At the DFT (PBEsol) level, the band of the antisymmetric deformation of CH3 bonded to N (4 modes per cell) at the reacting site after the step Si-H* + Mo(NtBu)2(NMe2)2 → Si-Mo(NtBu)2(NMe2)* + HNMe2 on 2×1-reconstructed (100) face of silicon with one hydrogen atom chemisorbed on every dimer atom (computational cell 1.2 nm² in area) (remark: the product may have lower forms) shows an intensity-weighted harmonic frequency ΣI_iω_i/ΣI_i of 1407 cm^-1.
At the DD-PBE0 on HSE06 geometries level, Hf on Si's site next to N on O's site in alpha-quartz SiO2 (space group P3221) (charge +1, spin 1, about C1 symmetry, nucleus: O with 1 Si at 1.62 Å and 1 Hf at 1.91 Å, 2.73 Å from the atom with the most spin) shows a ¹⁷O isotropic hyperfine coupling constant of -6.38 MHz, an anisotropic ¹⁷O hyperfine coupling constant b (A∥ = a + 2b) of -2.86 MHz, a nuclear quadrupole coupling constant of ¹⁷O of -2.72 MHz and a net spin within the atom's Voronoi cell of 0.031 electrons.
At the rev-vdW-DF2 level, the band of the bend of OH bonded to two Hf (the 4th highest in wavenumber of 4 such; one mode per cell) at the reacting site after the step O-H* + Si(nPr)Cl3 → O-Si(nPr)Cl2* + HCl on hydroxylated monoclinic HfO2(-111), with 2.3 terminal OH and 2.3 bridging OH per nm² (1.3 nm² cell) (remark: such values missed their lab check in r2SCAN+rVV10; the product may have lower forms) shows a harmonic frequency of 773 cm^-1.
According to HISS, interstitial H near SiO2 on polar Al0.25Ga0.75N faces (0.0 Å into the amorphous SiO2 from interface 2, the N face, (000-1), of Al0.25Ga0.75N against SiO2, bonded to 1 O at charge +1, bonded to 1 N at charge -1) (remark: one site in one model; a metastable level in HSE06; the H stays a proton, with its electrons on the stack's own atoms; its depth differs with its charge; the same calculation in HSE06 missed its lab check) has a (+1/0) charge transition level above the VBM of Al0.25Ga0.75N of 3.58 eV.
According to DFT (r2SCAN), wolfram (space group Pm-3n) (A15 phase, under uniaxial tensile stress along [100]) has a volumetric strain at a tensile strain of 1% of 0.6 %, a volumetric strain at a tensile strain of 2.5% of 1.5 %, a volumetric strain at a tensile strain of 5% of 3.1 %, a volumetric strain at a tensile strain of 7.5% of 4.6 %, a volumetric strain at a tensile strain of 10% of 6.0 % and a volumetric strain at a tensile strain of 12.5% of 7.3 %.
According to B3LYP-D4/C-PCM, the fourth intermediate in the aqueous cleavage of the Ge-O bond of GeF3-OSi(OH)3 (a cluster model of a silicate of Ge) by HF with H3O⁺ (3 further explicit waters, etchant at 1 mol/L, its parts already together, associative path; at this point: adduct) has a Ge–O distance to the leaving group of 2.038 Å.
According to DFT (r2SCAN), a Ga atom (bonded to 5 O at 1.83 to 2.19 Å) in amorphous In-Ga oxide (In:Ga = 1:5) (defect-free, quenched sample 3) (remark: such values missed their lab check; a learned potential made the glass) has a ⁷¹Ga quadrupole coupling C_Q (eQV_zz/h) of 18.2 MHz and an electric field gradient asymmetry parameter of 0.73.
At the PBEsol ΔSCF on r2SCAN+rVV10 geometries level, a C atom (bonded to H, O and 2 C) of intact adsorbed iPrOH on bare GaAs(110) (coverage 0.74 per nm²) (remark: its lab check passed, but had no case like this) shows a C 1s core ionization energy (relative to the vacuum level of the surface with no adsorbate, calibrated using one experimental peak) of 291.94 eV.
At the hybrid DFT (HSE06) level, substitutional tungsten (W_Ga) with additional hydrogen near the a-HfO2/a-InGaZnO4 heterointerface (within non-crystalline InGaZnO4, 6.1 Å from interface no. 1) (remark: one site in one model; one charge is only metastable; the glass itself may hold the carrier; includes a wider rearrangement of the stack; an unsure charge correction; not checked against measurements) shows a thermodynamic charge-state transition energy (+4/+3) measured from the valence band top of amorphous InGaZnO4 of 3.40 eV, a thermodynamic charge-state transition energy (+4/+2) measured from the valence band top of amorphous InGaZnO4 of 3.31 eV and a thermodynamic charge-state transition energy (+3/+2) measured from the valence band top of amorphous InGaZnO4 of 3.21 eV.
At the DFT (r2SCAN) level, an O atom (bonded to 3 In and 1 Ga; 3.95 Å from the defect) at interstitial H (charge +1; as a hydroxyl; nearest metals Ga at 2.2 Å, In at 2.6 Å, In at 2.6 Å, In at 2.7 Å and In at 2.7 Å) in amorphous In-Ga oxide (In:Ga = 3:1) (remark: such values missed their lab check; a learned potential made the glass) shows a ¹⁷O quadrupole coupling C_Q (eQV_zz/h) of 2.42 MHz and an electric field gradient asymmetry parameter of 0.68.
At the PBEsol on HSE06 geometries level, a complex of a Hf atom occupying a Ge lattice site and a P atom occupying a Ge lattice site in alpha-quartz germanium(IV) oxide (space group P3121) (charge 0, spin 1/2, about C1 symmetry, nucleus: O with 2 Ge at 1.73 to 1.79 Å, 1.79 Å from the atom with the most spin, the higher in isotropic coupling's size of 2 such) (remark: this charge is never the stable one) shows a ¹⁷O isotropic hyperfine coupling constant of -128 MHz, an anisotropic ¹⁷O hyperfine coupling constant b (A∥ = a + 2b) of -10.8 MHz, a nuclear quadrupole coupling constant of ¹⁷O of -7.74 MHz and a net spin within the atom's Voronoi cell of 0.081 electrons.
According to r2SCAN+rVV10, a CuInP2S6-type monolayer of CuGaP2Se6 (lowest form kept from a search in a 2×1 cell, on the polar form's lattice, space group P21) (remark: not checked against measurements; only roughly relaxed, and may have returned to the polar or another known form) has an energy difference ΔE vs. the polar structure of -44 meV per 10-atom cell, a magnitude of the vacuum-level difference across it of 0.00 V and a thickness measured from the bottom atomic plane to the top atomic plane of 3.72 Å.
At the harmonic transition-state theory on optB88-vdW//rev-vdW-DF2 level, splitting of chemisorbed CH3C(CH3)CH3 into adsorbed CH3C(CH2)CH3 and a hydrogen adatom on Al-terminated NiAl(100) (remark: the same calculation in rev-vdW-DF2 missed its lab check on barriers) shows a log10 k_fwd (s⁻¹) at 200 °C of 2.4, a log10 k_fwd (s⁻¹) at 300 °C of 4.1, a log10 k_fwd (s⁻¹) at 400 °C of 5.4 and a log10 of the backward rate constant in site⁻¹ s⁻¹ at 300 °C and unit coverages of -1.2.
According to rev-vdW-DF2, the reaction IrF6* → IrF5* + F* on Al/Ir-terminated IrAl(110) precovered with 2.9 CH3CH(CH2)CH3 per nm² (1.02 nm² cell) has a TS Ir···F distance (bond cleavage) of 2.79 Å, an imaginary frequency of the transition state (magnitude, rigid slab) of 52 cm^-1, a q_ads(TS), net Bader charge of -2.43 e and a zero-point energy correction to the forward activation energy of -0.01 eV.
According to HSE06 on r2SCAN geometries, a Ga atom (neighbours O at 1.80, 1.83 and 1.84 Å; H at 1.74 Å; nearest metal Zn at 2.93 Å; 1.74 Å from the defect) at an O vacancy holding one H (charge 0; as H on metal; the missing O was bonded to 2 Ga and 2 Zn; nearest metals Zn at 2.0 Å, Zn at 2.1 Å, Ga at 2.1 Å, Ga at 2.3 Å and Zn at 3.1 Å) in a-InGaZnO (In:Ga:Zn = 1:3:6) (remark: a learned potential made the glass; this form is never the stable one in HSE06) has a local s spin magnetization inside the PAW sphere of 0.003 electrons, a p spin population ρp inside the atom's PAW sphere of 0.008 electrons and a spin-up minus spin-down d occupation in the atom's PAW sphere of 0.002 electrons.
According to LAK on r2SCAN geometries, an O atom (bonded to 3 Ga; 2.57 Å from the defect) at an O vacancy holding one H (charge +1; as H on metal; the missing O was bonded to 1 In, 2 Ga and 1 Zn; nearest metals Ga at 2.0 Å, Zn at 2.1 Å, In at 2.3 Å, Ga at 2.4 Å and Ga at 3.4 Å) in a-InGaZnO (In:Ga:Zn = 2:3:1) (remark: such values missed their lab check; a learned potential made the glass; includes a lasting rearrangement of the glass) has a ¹⁷O quadrupole coupling C_Q (eQV_zz/h) of 5.49 MHz.